First-principles data

perovskite sodium manganese trifluoride
functional: r2SCAN+U
magnetization M: 0.00 μB per atom

HfNb5C4(11-2) slab (C2/m, no. 12)
functional: DFT-r2SCAN
surface energy: 2.14 J m-2

HgZn3S4 (Pmn21)
functional: DFT-r2SCAN
shear elastic modulus: 29 GPa
modulus of elasticity in tension: 76 GPa

Si9CO20 (I-4)
functional: PBE0
formation energy from the elements: -2.72 eV per atom

CrRhSn2 (P-3m1, no. 164)
functional: DFT-r2SCAN
formation energy from the elements: -0.16 eV per atom

CuPd2F6 (Pbca, no. 61)
functional: DFT-r2SCAN
atomic volume: 11.9 Å^3/atom

CaAl4As4S (Pmm2, no. 25)
functional: DFT-r2SCAN
theoretical band gap Eg: 0.00 eV

BaZrN2 (P4/nmm, no. 129)
functional: DFT-r2SCAN
atomic volume: 18.3 Å^3/atom